ordered Cs₀.₅Na₀.₅F (R3̄m), +0.5% equibiaxial strain in (0001)
functional: revPBE
calculated direct band gap: 5.413 eV

GeTi (P6₃/mmc)
functional: DFT (PBE)
average DOS within approximately ±0.2 eV of the Fermi level: 0.291 states/eV per atom
average vF: 3.052 10⁵ m/s
Hill shear modulus: 17.19 GPa
polycrystalline Young's modulus (Hill): 48.17 GPa